When K4ThO4 in C2/m is calculated with mBEEF (remark: doubtful: it includes the strain energy of another functional's geometry), the energy of formation is -2.25 eV per atom.
When NbPt2Al in Fm-3m is calculated with RPA@r²SCAN, the energy of formation is -0.64 eV per atom.
When La3CuSiSe7 in P63 is calculated with PET-MAD-S 1.6+D3(BJ) (machine-learned potential), the energy of formation is -1.71 eV per atom.
When CaZnGe in P63/mmc is calculated with OFR2, the energy of formation is -0.58 eV per atom.
When SrAuSe2 in C2/m is calculated with HSE06, the energy of formation is -1.14 eV per atom.
We ran PBEsol on PdNi2AgIn2 in Cmmm and found that its energy of formation is -0.05 eV per atom.
When K2CaPbI6 in Fm-3m is calculated with LDA (remark: doubtful: it includes the strain energy of another functional's geometry), the energy of formation is -1.44 eV per atom.
We ran LDA on RbInAs in C2/m (remark: doubtful: it includes the strain energy of another functional's geometry) and found that its energy of formation is -0.44 eV per atom.
We ran PBEsol on NbV3O8 in P2/m and found that its energy of formation is -2.54 eV per atom.
When PdIn3Bi3 in I4mm is calculated with LDA (remark: doubtful: it includes the strain energy of another functional's geometry), the energy of formation is -0.05 eV per atom.
We ran rev-vdW-DF2 on MoSn2S4Se2 in C2/m and found that its energy of formation is -0.44 eV per atom.
When Rh3CuAl4 in Pmmm is calculated with MS-PBEl (remark: doubtful: it includes the strain energy of another functional's geometry), the energy of formation is -0.94 eV per atom.